DFT results

| Compound | Symmetry | Theory | Atomic volume at 300 K with phonon contributions (PBEsol) [Å3/atom] |
|---|---|---|---|
| Y3FeAl3Si2 | P-62m, no. 189 | PBEsol, at 300 K with vibrations | 18.67 |